Calculated properties

formula & case & theory & remark & quadrupole coupling C_Q of ⁶⁷Zn [MHz] \\
\hline
amorphous InGaZnO4 of low density (5.24 g/cm³) & Zn atom (bonded to 4 O and 1 H; to 4 O without the defect; 1.81 Å from the defect) at interstitial H (charge -1; as H on metal; nearest metals Zn at 1.7 Å, Zn at 1.8 Å, In at 3.1 Å, In at 3.4 Å and Zn at 3.7 Å) & LAK on r2SCAN geometries & such values missed their lab check; a learned potential made the glass; the structure isn't a minimum in HSE06; usually not the lowest form at this charge; includes a lasting rearrangement of the glass & -15.8 \\